Simulation summary

| Formula | Space group | Case | Functional | Remark | Result |
|---|---|---|---|---|---|
| orthorhombic tin silicide (SnSi13) | Imm2 | gallium substituting for silicon (site 1 of 7), on 1 of 26 sublattice sites | HSE06 hybrid DFT | doubtful: it includes the strain energy of another functional's geometry | substitutional energy 0.80 eV |
| HfZr2B6 | P-31m | neutral B vacancy, 27-atom cell | HSE06 hybrid DFT | - | electronic density of states near the Fermi level (within about 0.4 eV) 0.156 states/eV per atom |